Formula  Space group  System  Functional  Remark  Result
magnesium selenide  P4_2/mnm  +1.6% biaxial strain in the (100) plane, other dimensions held  r2SCAN  -  mean distance to the nearest neighbour 2.588 Å; shortest distance from Se to its first shell of neighbours 2.588 Å; longest distance from Se to its first shell of neighbours 2.619 Å
Cu2Te2S  C2/m  +3% biaxial strain in the (001) plane, other dimensions held  r2SCAN  -  mean distance to the nearest neighbour 2.431 Å; shortest distance from S to its first shell of neighbours 2.314 Å; longest distance from S to its first shell of neighbours 2.553 Å
orthorhombic germanium telluride  -  +3% biaxial strain in the (001) plane, other dimensions held  r²SCAN+rVV10  -  mean distance to the nearest neighbour 2.788 Å; shortest distance from Te to its first shell of neighbours 2.788 Å; longest distance from Te to its first shell of neighbours 3.431 Å
WVSiGe  Pmm2  on the lattice of WTiSiGe  r2SCAN  -  mean distance to the nearest neighbour 2.592 Å; mean distance from the V site to its 12 nearest neighbours 2.807 Å
AgCu2AsSe4  I-42m  on the lattice of AgCu2AsS4  r2SCAN  -  mean distance to the nearest neighbour 2.304 Å; mean distance from the Se site to its 4 nearest neighbours 2.336 Å
CdP2  I4122  on the lattice of CdAs2  r2SCAN  -  mean distance to the nearest neighbour 2.403 Å; mean distance from the P site to its 4 nearest neighbours 2.493 Å
Zn2PBr  I-42d  -1.5% uniaxial strain along [001], other dimensions held  r2SCAN  -  mean distance to the nearest neighbour 2.376 Å; shortest distance from P to its first shell of neighbours 2.266 Å; longest distance from P to its first shell of neighbours 2.266 Å
ordered Cd0.8Hg0.2Se0.2Te0.8  I-4  +2.4% uniaxial strain along [110], other dimensions held  HSE06  -  mean distance to the nearest neighbour 2.777 Å; shortest distance from Se to its first shell of neighbours 2.698 Å; longest distance from Se to its first shell of neighbours 2.708 Å
ScZnAlO4  R3m  -3.6% uniaxial strain along [0001], other dimensions held  r2SCAN  -  mean distance to the nearest neighbour 1.891 Å; shortest distance from Al to its first shell of neighbours 1.813 Å; longest distance from Al to its first shell of neighbours 1.860 Å
CdAl2SeTe3  P1  +3% uniaxial strain along [010], other dimensions held  r2SCAN  -  mean distance to the nearest neighbour 2.560 Å; shortest distance from Te to its first shell of neighbours 2.639 Å; longest distance from Te to its first shell of neighbours 2.865 Å
MgZn3S4  R3m  on the lattice of MgZn3Se4  HSE06  -  mean distance to the nearest neighbour 2.472 Å; mean distance from the S site to its 4 nearest neighbours 2.496 Å
PbSiGe6  I-4  +3% biaxial strain in the (001) plane, other dimensions held  r2SCAN  -  mean distance to the nearest neighbour 2.525 Å; shortest distance from Pb to its first shell of neighbours 2.724 Å; longest distance from Pb to its first shell of neighbours 2.724 Å
BaAg2Si2  I4/mmm  +2% biaxial strain in the (110) plane, other dimensions held  r2SCAN  -  mean distance to the nearest neighbour 2.739 Å; shortest distance from Si to its first shell of neighbours 2.391 Å; longest distance from Si to its first shell of neighbours 2.733 Å
ordered CuScS0.5Te1.5  C2  +1.5% biaxial strain in the (100) plane, other dimensions held  r2SCAN  -  mean distance to the nearest neighbour 2.473 Å; shortest distance from S to its first shell of neighbours 2.266 Å; longest distance from S to its first shell of neighbours 2.444 Å
In2GaAs2Bi  Cm  on the lattice of In2GaAs2Sb  r2SCAN  -  mean distance to the nearest neighbour 2.557 Å; mean distance from the Bi site to its 4 nearest neighbours 2.807 Å
CuHg2GaSe4  I-4  +1.5% shear strain between [110] and [001]  r2SCAN  -  mean distance to the nearest neighbour 2.477 Å; shortest distance from Ga to its first shell of neighbours 2.430 Å; longest distance from Ga to its first shell of neighbours 2.438 Å
La6InAgZn4  I4/mmm  +2.4% uniaxial strain along [001], other dimensions held  r2SCAN  -  mean distance to the nearest neighbour 3.291 Å; shortest distance from Ag to its first shell of neighbours 3.412 Å; longest distance from Ag to its first shell of neighbours 3.987 Å
PbGe3O8  Cmmm  on the lattice of SnGe3O8  r2SCAN  -  mean distance to the nearest neighbour 1.893 Å; mean distance from the Pb site to its 6 nearest neighbours 2.087 Å
Ra2LuBiO6  C2/m  on the lattice of Ra2LaBiO6  PBEsol  -  mean distance to the nearest neighbour 2.365 Å; mean distance from the Lu site to its 6 nearest neighbours 2.250 Å
TaHf2AlB8  P6/mmm  on the lattice of TaNb2AlB8  r2SCAN  -  mean distance to the nearest neighbour 1.981 Å; mean distance from the Hf site to its 12 nearest neighbours 2.486 Å
Pt4Ni6LiAu  I4/mmm  on the lattice of Pt4Pd6LiAu  PBEsol  -  mean distance to the nearest neighbour 2.677 Å; mean distance from the Ni site to its 12 nearest neighbours 2.750 Å
wurtzite-derived Zn3MoN4  -  -3% biaxial strain in the (001) plane, other dimensions held  r2SCAN  -  mean distance to the nearest neighbour 1.894 Å; shortest distance from Mo to its first shell of neighbours 1.842 Å; longest distance from Mo to its first shell of neighbours 1.855 Å
InAu2Sb  Pm  +1.5% uniaxial strain along [010], other dimensions held  r2SCAN  -  mean distance to the nearest neighbour 2.805 Å; shortest distance from Sb to its first shell of neighbours 2.811 Å; longest distance from Sb to its first shell of neighbours 2.921 Å
VCo3Al2  P4/mmm  on the lattice of ZrCo3Al2  r2SCAN  -  mean distance to the nearest neighbour 2.533 Å; mean distance from the V site to its 14 nearest neighbours 2.706 Å
In2Al2AsBi3  P3m1  on the lattice of In2Al2AsSb3  r2SCAN  -  mean distance to the nearest neighbour 2.636 Å; mean distance from the Bi site to its 4 nearest neighbours 2.744 Å
VPtS3Te  P3m1  on the lattice of SnPtS3Te  r²SCAN+rVV10  -  mean distance to the nearest neighbour 2.471 Å; mean distance from the V site to its 3 nearest neighbours 2.365 Å
Al4N3P  I-42m  on the lattice of Ga4N3P  r2SCAN  -  mean distance to the nearest neighbour 2.012 Å; mean distance from the Al site to its 4 nearest neighbours 2.063 Å
Ti4NiPd  Cmmm  on the lattice of Ti4PdAu  r2SCAN  -  mean distance to the nearest neighbour 2.776 Å; mean distance from the Ni site to its 12 nearest neighbours 2.835 Å
hexagonal gallium(III) sulfide  -  +2% biaxial strain in the (11-20) plane  PBEsol  doubtful  mean distance to the nearest neighbour 2.255 Å; shortest distance from Ga to its first shell of neighbours 2.206 Å; longest distance from Ga to its first shell of neighbours 2.346 Å
LaPd4Au  Cmmm  on the lattice of LaPd4Cu  r2SCAN  -  mean distance to the nearest neighbour 2.668 Å; mean distance from the Au site to its 8 nearest neighbours 2.642 Å
SrLa2PbO6  R-3  on the lattice of SrLa2SnO6  r2SCAN  -  mean distance to the nearest neighbour 2.210 Å; mean distance from the Pb site to its 6 nearest neighbours 2.148 Å
BaZn3Si  R3m  on the lattice of BaAu3Si  r2SCAN  -  mean distance to the nearest neighbour 2.682 Å; mean distance from the Zn site to its 4 nearest neighbours 2.592 Å